DFT results

PET-OMat-S (machine-learned potential) predicts that HfSi<sub>5</sub>N<sub>8</sub> in I-4, no. 82 has a volume of 11 Å³ per atom. LDA predicts that B2 ScCd in Pm-3m, no. 221 has a volume of 20 Å³ per atom. Stillinger-Weber (force field) gives ordered Cd<sub>0.5</sub>Hg<sub>0.5</sub>Te in P3m1, no. 156 a volume of 34 Å³ per atom. rev-vdW-DF2 predicts that ordered W<sub>0.25</sub>Mo<sub>0.75</sub>S<sub>2</sub> in P-6m2, no. 187 has a volume of 18 Å³ per atom. PET-OMAD-S (machine-learned potential) predicts that Ga<sub>3</sub>PAs<sub>2</sub> in P3m1, no. 156 (P3m1 order with 33% unlike pairs) has a volume of 22 Å³ per atom. PET-MAD-S 1.6+D3(BJ) (machine-learned potential) predicts that BiSb<sub>3</sub>Te<sub>6</sub> in R3m, no. 160 (+2.4% uniaxial strain along [1-100]) has a volume of 34 Å³ per atom. PET-OMat-S (machine-learned potential) predicts that In<sub>5</sub>GaN<sub>6</sub> in P3m1, no. 156 (-3% uniaxial strain along [11-20]) has a volume of 15 Å³ per atom. PET-OMat-S (machine-learned potential) predicts that TiWCo6 in P4/mmm (+2.25% biaxial strain in the (001) plane) has a volume of 12 Å³ per atom.